Computed values

the reaction Zn(C2H5)2* → Zn(C2H5)* + C2H5* on Rh(111) precovered with 5.0 C2H5 per nm², 1.01 nm² cell
functional: r2SCAN+rVV10//rev-vdW-DF2
remark: the same calculation in rev-vdW-DF2 missed its lab check on clean surfaces' barriers; an adsorbed state may be short-lived; only a state on top of the layer, and a chemisorbed one may have been missed; the saddle has no imaginary mode on a rigid slab; getting through the layer probably has a higher barrier; the saddle is mainly another motion than the bond's breaking; the slab's lower magnetic state isn't used; the top lies below the separated reactants or products
activation energy from the adsorbed reactant: -0.16 eV

β-Ga2O3 (C2/m), N on O's site next to Zn on Ga's site, charge +3, spin 1/2, on the Ga site with 4 O at a mean 1.84 Å and the O site with 3 Ga at a mean 1.91 Å, about Cs symmetry, nucleus: O with 3 Ga at 1.78 to 1.99 Å, 4.22 Å from the atom with the most spin, mean of 2 alike
functional: r2SCAN on HSE06 geometries
remark: in a test radical the isotropic part was over 25% off the all-electron value
¹⁷O hyperfine coupling (Axx + Ayy + Azz)/3: -3.08 MHz
axial component of the ¹⁷O hyperfine tensor, (A∥ − A_iso)/2: -1.17 MHz

the reaction Al(CH3)Cl2* → AlCl2* + CH3* on Al/Cu-terminated η2-CuAl(001) (axes b < c < a)
functional: rev-vdW-DF2
remark: this method puts whole depositions too far uphill
reaction energy E_rxn, non-interacting separate adsorbates: 0.29 eV

Pt(111), with a quarter layer of O in fcc hollows (2×2), etch step *Pt + *OH + HBr(g) → *Pt-Br + H2O(g) (HBr turning OH into H2O; once the site has reacted with 1 HBr), 1.07 nm² cell
functional: rev-vdW-DF2//r2SCAN+rVV10
remark: not checked against measurements; its electronic state is in doubt
initial-state adsorption energy E_ads (negative values indicate binding): -0.48 eV
reaction energy from the separated reactants to the separated products: -1.56 eV
reaction energy from the separated reactants to the adsorbed products, before desorption: -1.94 eV
desorption energy of the gaseous reaction product: 0.38 eV

In-Zn-O in the amorphous phase (In:Zn at. ratio 1:1), Zn atom (bonded to 4 O; 3.70 Å from the defect) at interstitial H (charge -1; as H on metal; nearest metals Zn at 1.6 Å, Zn at 1.7 Å, In at 3.3 Å, Zn at 3.5 Å and In at 3.6 Å)
functional: r²SCAN
remark: not checked against measurements; a learned potential made the glass; usually not the lowest form at this charge; without the cell's charged background, about 0.2 eV higher per unit of positive charge; with the core hole its sign may differ
Zn 1s BE shift (initial state only) vs. mean Zn BE of the defect-free film: -0.12 eV
initial-state chemical shift of the Zn 1s XPS binding energy from the same atom's defect-free value: -0.15 eV

fifth transition state in the aqueous oxidation of the Cd-Se bond of Cd(OH)(H2O)2-SeH (a cluster model of CdSe) by Br2, 3 further explicit waters, etchant at 1 mol/L, multistep oxidation; at this point: Cd-Se breaks
functional: B3LYP-D4/C-PCM
remark: the vibrations don't confirm a saddle
Cd–Se distance to the leaving group: 3.168 Å
imaginary frequency magnitude: 17 cm-1

rock salt AlN with As on 2.08% of the anion sites, stress-free, Al48N47As cell
functional: r2SCAN+rVV10
average volume per cation: 16.82 Å³

hydroxylated α-cristobalite SiO2(101) (single silanols, 4.9 OH/nm²), gain peak (mostly the antisymmetric C-H stretch of CH3 bonded to N; the higher in wavenumber of 2 such) in the infrared difference spectrum (after less before, reacting groups only, field normal to the surface, 20 cm-1 line width) of the step Zr-O-H* + Hf(NMe2)4 → Zr-O-Hf(NMe2)3* + HNMe2 (earlier: ZrCl4 binds at O-H and loses Cl as HCl, then H2O replaces the grafted group's Cl with OH, releasing HCl (three times)), 1.6 nm² cell
functional: r2SCAN+rVV10
remark: such values missed their lab check in r2SCAN+rVV10; the product may have lower forms
harm. freq.: 3062 cm-1

In-Zn-O in the amorphous phase (In:Zn at. ratio 1:5), Zn atom (bonded to 4 O at 1.93 to 2.04 Å), defect-free, quenched sample 5
functional: HSE06 on r2SCAN geometries
remark: such values missed their lab check; a learned potential made the glass
⁶⁷Zn C_Q: 28.9 MHz

Ga-Zn-O in the amorphous phase (Ga:Zn at. ratio 2:1), O atom (bonded to 2 Ga and 2 Zn; to 1 Ga and 2 Zn without the defect; 2.75 Å from the defect) at interstitial H (charge -1; as H on metal; nearest metals Ga at 1.6 Å, Zn at 1.8 Å, Ga at 3.0 Å, Ga at 3.1 Å and Ga at 3.2 Å)
functional: r²SCAN
remark: such values missed their lab check; a learned potential made the glass; usually not the lowest form at this charge; includes a lasting rearrangement of the glass; the sign means little, as η is near 1
NQCC C_Q for ¹⁷O: 2.33 MHz
ηQ: 0.93

gas-phase abstraction Cu(P(CH3)3)(acac) + OH → Cu(P(CH2)(CH3)2)(acac) + H2O, acac: acetylacetonate
functional: transition-state theory with Eckart tunneling on ωB97M-V//ωB97X-D3(BJ)
remark: not checked against measurements; in ωB97M-V at 300 °C it's limited by collisions, so only an upper bound; overstated, as the saddle lies below the reactants; the pair may be trapped as a complex
log₁₀ of the rate coefficient in cm³ molecule⁻¹ s⁻¹ at 100 °C in the high-pressure limit: -9.3
log₁₀ of the rate coefficient in cm³ molecule⁻¹ s⁻¹ at 200 °C in the high-pressure limit: -9.2
log₁₀ of the rate coefficient in cm³ molecule⁻¹ s⁻¹ at 300 °C in the high-pressure limit: -9.2
log₁₀ of the rate coefficient in cm³ molecule⁻¹ s⁻¹ at 400 °C in the high-pressure limit: -9.4

In-Ga-O in the amorphous phase (In:Ga at. ratio 1:1), Ga atom (bonded to 4 O; 3.96 Å from the defect) at an O vacancy (charge +2; the missing O was bonded to 1 In and 2 Ga; nearest metals Ga at 2.1 Å, In at 2.3 Å, Ga at 2.4 Å, Ga at 3.0 Å and In at 3.5 Å)
functional: LAK on r2SCAN geometries
remark: such values missed their lab check; a learned potential made the glass
⁷¹Ga QCC (C_Q): -17.0 MHz